First-principles data

rev-vdW-DF2 run on cubic Sc3GaSi in Pm-3m, cubic finished: computed Eg = 0.00 eV
PET-MAD-S 1.6 (machine-learned potential) run on trigonal MgGeN2 in P3m1, trigonal finished: GH = 83.70 GPa, isotropic Young's modulus in the Voigt–Reuss–Hill (VRH) scheme = 208.6 GPa, elastic constant C11 = 261.9 GPa, elastic constant C12 = 90.48 GPa, elastic constant C13 = 53.77 GPa, elastic constant C33 = 311.1 GPa
DFT-PBE run on tetragonal ordered Hg0.5Zn0.5Te in P-4m2, tetragonal, -3% biaxial strain in the (110) plane finished: a-axis length = 4.541 angstrom, c-axis lattice parameter = 6.262 angstrom, calculated density = 6.718 g/cc, mean distance to the closest neighbouring atom = 2.721 angstrom, distance from mercury to the closest atom in its first coordination shell = 2.839 angstrom, d_max from Hg to its first coordination shell = 2.839 angstrom
PET-OMat-S (machine-learned potential) run on monoclinic PdNiSi2 in P21/m, monoclinic, -1.5% biaxial strain in the (001) plane finished: cell volume per atom = 13.4 Å3/atom
DFT-PBEsol run on KLaTi2O6 in P4/mmm finished: a-axis length = 3.886 angstrom, c-axis lattice parameter = 7.805 angstrom, calculated density = 5.208 g/cc, mean distance to the closest neighbouring atom = 2.092 angstrom
Stillinger-Weber (force field) run on cubic HgS in F-43m, cubic, on the lattice of HgSe finished: isotropic aggregate VP = 3.360 km/s, vt (polycrystal) = 1.845 km/s, Debye temperature from elastic constants = 201.3 K [expt.: unstrained HgS (cinnabar, P3121): longitudinal speed of sound 2.4 km/s, transverse speed of sound 1.27 km/s; unstrained HgS (phase not stated): Debye temperature 152 K (calorimetric, extrapolated to 0 K)]
GLLB-SC run on rhombohedral SrAl2SnO6 in R32, rhombohedral, at 12 GPa finished: computed Eg = 2.59 eV
DFT-PBE run on hexagonal ZrSiC2 in P63mc, hexagonal finished: hole effective mass mh* harmonically averaged over directions = 0.703 m0